With LAK, we obtain for LiGe in I4₁/amd (geometry optimized at the r²SCAN level) a G/A (ballistic) across (001) of 0.367 ×10¹⁵ S/m², a G/A (ballistic) across (100) of 0.421 ×10¹⁵ S/m², a G/A (ballistic) across (110) of 0.437 ×10¹⁵ S/m², a G/A (ballistic) across (101) of 0.420 ×10¹⁵ S/m² and a G/A (ballistic) across (111) of 0.436 ×10¹⁵ S/m².

With rev-vdW-DF2//r²SCAN+rVV10, we obtain for HfCl4 adsorbed on a full inhibitor layer of 2,2,6,6-tetramethyl-3,5-heptanedione (enol) (bound by Hthd + OH* → C11H19O2* + H2O; 1.4 per nm²) on amorphous SiO₂ with 4.1 OH/nm² (supercell area of 1.45 nm²) (remark: not checked against measurements; one patch of a glass that a learned potential made; the reference layer relaxed to a lower form; the slab has a lower form) an adsorption energy for molecular (undissociated) adsorption, negative if favourable of -0.82 eV.

With DFT (PBEsol), we obtain for indium-doped AlN, hexagonal BN-like polymorph with planarity enforced, 16.7% cation-site doping (+3% biaxial strain relative to the wurtzite phase's (0001) plane, one Al₄₀In₈N₄₈ SQS cell) (remark: not checked against measurements) a ΔE vs. wurtzite film of 273.3 meV per formula unit.

With hybrid DFT (HSE06), we obtain for an In-site vacancy (VIn) in ZnGaInO₄ in P2/m (Ga and Zn ordered in rows, charge -1, spin 1, on the In site with 6 O at a mean 2.19 Å, about C2h symmetry, nucleus: Ga with 5 O at 1.87 to 2.17 Å, 4.8 Å from the atom with the most spin, mean of 4 alike) (remark: this charge is never the stable one) an e²qQ/h for ⁶⁹Ga of 8.51 MHz, a ηQ of 0.67 and a Voronoi spin population of the atom of 0.000 electrons.

Calculations on a C atom (in C3H7O; bonded to 3 H and C; one of 2 alike) of reacted acetone (turned into C3H7O (with H from the slab, on Si)) on (100)-oriented Si₀.₅Ge₀.₅ in the 2×1 dimer reconstruction with one chemisorbed H at every dimer atom (adsorption density 0.82 nm⁻²) with HSE06 ΔSCF on r²SCAN+rVV10 geometries (remark: not checked against measurements; one random arrangement of the alloy; other products may be lower) yield a core-level C 1s binding-energy shift (relative to C bonded to 3 H and C in gaseous acetone) of -1.80 eV.

Calculations on the complex formed by B incorporated on the Si sublattice and P incorporated on the Si sublattice (BSi–PSi) in beta-Si₃N₄ (-1 charge state, S = 1/2, symmetry close to C1) with hybrid DFT (HSE06) (remark: this charge is never the stable one) yield a sum of B atomic spin populations of 0.06 electrons, a sum of N atomic spin populations of 0.36 electrons, a sum of P atomic spin populations of 0.36 electrons and a sum of Si atomic spin populations of 0.22 electrons.

With r²SCAN-D4/SMD//B3LYP-D4, we obtain for the aqueous cleavage of the Si-O bond of Si(CH3)2(OSi(CH3)3)-OSi(CH3)3 by OH⁻ (associative pathway, 3 additional explicit waters, etchant concentration 1 mol/L) (remark: this method missed its lab check) a ΔGRC relative to isolated reactants (T = 25 °C) of 26.6 kJ mol⁻¹, a Gibbs free energy change for forming the intermediate adduct from the separated reactants at 25 °C of 84.7 kJ mol⁻¹, a ΔG of TS2 vs. separated reactants (Si–O cleavage, 25 °C) of 90.4 kJ mol⁻¹ and a free energy of the product complex with respect to the isolated reactants at 25 °C of 7.8 kJ mol⁻¹.

With DFT (r2SCAN), we obtain for a Zn atom (bonded to 4 O; 3.70 Å from the defect) at interstitial H (charge -1; as a hydroxyl; nearest metals Zn at 2.2 Å, Zn at 2.4 Å, In at 2.6 Å, In at 2.6 Å and In at 2.7 Å) in amorphous In-Zn oxide (In:Zn = 1:1) (remark: not checked against measurements; a learned potential made the glass; metals trap two of the electrons, and in HSE06 such forms are almost never as stable as charge +1; includes a lasting rearrangement of the glass; without the cell's charged background, about 0.2 eV higher per unit of positive charge; with the core hole its sign may differ) a Zn 1s binding energy shift in the initial-state approximation, relative to the Zn mean in the pristine film of 0.10 eV and a Zn 1s binding energy shift without final-state effects, relative to the same atom in the absence of the defect of -0.08 eV.